{"compound": "Cu3Pd3Ba4(0001) surface", "space_group": "R3m", "method": "r2SCAN+rVV10", "work function [eV]": 2.60}
{"compound": "Au3Cs2Br(11-21) surface", "space_group": "P-3m1", "method": "r2SCAN+rVV10", "work function [eV]": 2.99}
{"compound": "ZrSi", "space_group": "I41/amd", "system": "(001) surface", "method": "r2SCAN", "work function [eV]": 3.16}
{"compound": "IrRu7O16(114) surface", "space_group": "Immm", "method": "r2SCAN", "work function [eV]": 5.32}
{"compound": "tetragonal Mo5Si3", "space_group": "I4/mcm", "system": "(110) surface", "method": "r2SCAN", "work function [eV]": 4.78}
{"compound": "MnFe2Si(331) surface", "space_group": "Fm-3m", "method": "r2SCAN", "work function [eV]": 4.24}
{"compound": "Al2Ni4MnGe(01-15) surface", "space_group": "R-3m", "method": "r2SCAN", "work function [eV]": 4.35}
{"compound": "MoNb4Hf(01-12) surface", "space_group": "P-3m1", "method": "r2SCAN", "work function [eV]": 4.47}
{"compound": "Ti5N2(100) surface", "space_group": "C2/c", "method": "r2SCAN", "work function [eV]": 3.89}
{"compound": "Pd3B2(11-23) surface", "space_group": "R-3c", "method": "r2SCAN", "work function [eV]": 5.22}
{"compound": "AuLa5Te4(310) surface", "space_group": "I4/m", "method": "r2SCAN", "work function [eV]": 2.88}
{"compound": "FeCoGe2", "space_group": "P21", "system": "(10-1) surface", "method": "r2SCAN", "work function [eV]": 4.75}